Calculated properties

## thermal ALD of TiSi2 on Si-terminated C54-TiSi2(111) from Ti(N(CH3)2)2Cl2, then SiH2I2, doses: 10 Pa for 2 s then 100 Pa for 10 s, with 5 s purges
a mean-field microkinetic model on rev-vdW-DF2 (worse than guessing on published processes) results
remark: this model missed its lab check; growth from the precursor alone may be false; the model has no sink for the precursor's carbon, so any that stays limits growth; some by-products' volatility is assumed; saturation is unsure, as dense layers rebuild the surface; no growth of TiSi2, with solid C favoured; that may be false, as this functional puts deposition too far uphill
net Si growth per cycle at 200 °C: 0.00 atoms/nm²
net Ti growth per cycle at 200 °C: 0.00 atoms/nm²

## TaSi2 deposition on Si-terminated TaSi2(10-12) by thermal ALD with alternating exposures to Ta((CH3)3CN)(N(CH3)2)3 (first) and SiH2Cl2, doses: 10 Pa for 2 s then 100 Pa for 10 s, with 5 s purges
a mean-field microkinetic model on rev-vdW-DF2 (worse than guessing on published processes) results
remark: this model missed its lab check; growth from the precursor alone may be false; the model has no sink for the precursor's carbon, so any that stays limits growth; some by-products' volatility is assumed; saturation is unsure, as dense layers rebuild the surface; no growth of TaSi2, with solid Si3N4 favoured; that may be false, as this functional puts deposition too far uphill; not yet steady
net Si growth per cycle at 100 °C: 0.00 atoms/nm²
net Ta growth per cycle at 100 °C: 0.00 atoms/nm²
net Si growth per cycle at 200 °C: 0.032 atoms/nm²
net Ta growth per cycle at 200 °C: 0.016 atoms/nm²

## thermal ALD of WSi2 on Si-terminated tetragonal WSi2(112) using W(CH3)6, SiHCl3 and H2 in sequence, doses: 10 Pa for 2 s then 100 Pa for 10 s then 100 Pa for 10 s, with 5 s purges
a mean-field microkinetic model on rev-vdW-DF2 (worse than guessing on published processes) results
remark: this model missed its lab check; growth from the precursor alone may be false; the model has no sink for the precursor's carbon, so any that stays limits growth; saturation is unsure, as dense layers rebuild the surface; self-limited growth, off the film's composition, with solid C favoured; the precursor alone deposits more if its residues can form a compound; not yet steady
net Si growth per cycle at 300 °C: 0.0093 atoms/nm²
net W growth per cycle at 300 °C: 0.26 atoms/nm²